Calculated properties

Within PW6B95-D3(BJ)//ωB97X-D3(BJ), the gas-phase protolysis WH2Cp2 + HN(CH3)2 → WH(N(CH3)2)Cp2 + H2 (remark: the same calculation in ωB97M-V missed its lab check on activation energies) is found to have an enthalpy of the singlet transition state relative to the separated reactants at 298 K of 260.6 kJ mol⁻¹.

the gas-phase silylation RuOF4 + SiHCl3 → RuO(SiCl3)F3 + HF was studied in PW6B95-D3(BJ)//ωB97X-D3(BJ) (remark: not checked against measurements), where its enthalpy of the singlet transition state relative to the separated reactants at 298 K equals 132.9 kJ mol⁻¹.

the gas-phase protolysis SiH(N(CH3)2)(NH2)2 + NH3 → Si(N(CH3)2)(NH2)3 + H2 was studied in r2SCAN-D4//ωB97X-D3(BJ) (remark: the same calculation in ωB97M-V missed its lab check on activation energies), where its enthalpy of the singlet transition state relative to the separated reactants at 298 K equals 126.5 kJ mol⁻¹.

Cu(dmap)2 + OH → Cu(CH₃N(CH₃)CH₂C(CH₃)O)(dmap) + H₂O (gas-phase abstraction) (dmap: 1-dimethylamino-2-propoxide) was studied in PBE0-D3(BJ)//ωB97X-D3(BJ) (remark: the same calculation in ωB97M-V missed its lab check on activation energies; spin-contaminated), where its enthalpy of the singlet transition state relative to the separated reactants at 298 K equals -52.8 kJ mol⁻¹.

Within PBE0-D3(BJ)//ωB97X-D3(BJ), the gas-phase reaction SiH₂I₂ + CH₃C(O)OH → SiH₂IOC(CH₃)(O) + HI (remark: the same calculation in ωB97M-V missed its lab check on activation energies) is found to have an enthalpy of the singlet transition state relative to the separated reactants at 298 K of 37.8 kJ mol⁻¹.

Within PW6B95-D3(BJ)//ωB97X-D3(BJ), ZrHF₃ + SiH₄ → ZrH₂F₂ + SiH₃F (gas-phase ligand exchange) (remark: not checked against measurements; the saddle lies below the separated products) is found to have an enthalpy of the singlet transition state relative to the separated reactants at 298 K of 86.4 kJ mol⁻¹.

Within r2SCAN-D4//ωB97X-D3(BJ), Rh(acac)(cod) + CH₃CH₂I → Rh(C₂H₅)(acac)(cod)I (gas phase, oxidative addition) (acac: acetylacetonate, cod: 1,5-cyclooctadiene) (remark: the same calculation in ωB97M-V missed its lab check on activation energies; backside and radical paths weren't searched) is found to have an enthalpy of the singlet transition state relative to the separated reactants at 298 K of 108.2 kJ mol⁻¹.

Within PBE0-D3(BJ)//ωB97X-D3(BJ), IrH(PF₃)₃ + H₂O → IrH₂(OH)(PF₃)₃ (gas phase, oxidative addition) (remark: the same calculation in ωB97M-V missed its lab check on activation energies) is found to have an enthalpy of the singlet transition state relative to the separated reactants at 298 K of 96.8 kJ mol⁻¹.

the gas-phase reaction Nb(OH)F₄ + H₂O → Nb(OH)₂F₃ + HF was studied in PW6B95-D3(BJ)//ωB97X-D3(BJ) (remark: the same calculation in ωB97M-V missed its lab check on activation energies; the saddle lies below the separated products), where its enthalpy of the singlet transition state relative to the separated reactants at 298 K equals 6.5 kJ mol⁻¹.

RuCl₄ + SiH₂Cl₂ → RuHCl₃ + SiHCl₃ (gas-phase ligand exchange) was studied in r2SCAN-D4//ωB97X-D3(BJ) (remark: not checked against measurements; a ground state's spin is unsure), where its enthalpy of the singlet transition state relative to the separated reactants at 298 K equals 58.6 kJ mol⁻¹.

Within r2SCAN-D4//ωB97X-D3(BJ) (ωB97X-V for some structures), the gas-phase silylation MoOF4 + SiH2Cl2 → MoO(SiHCl2)F3 + HF (remark: not checked against measurements) is found to have an enthalpy of the singlet transition state relative to the separated reactants at 298 K of 180.7 kJ mol⁻¹.

Within ωB97M-V//ωB97X-D3(BJ), the gas-phase protolysis Mo(CH2CHCH2)4 + HCOOH → Mo(CH2CHCH2)3(HCOO) + CH3CHCH2 (remark: this method missed its lab check on activation energies; part of the path wasn't followed, so the barrier may be higher) is found to have an enthalpy of the singlet transition state relative to the separated reactants at 298 K of 93.7 kJ mol⁻¹.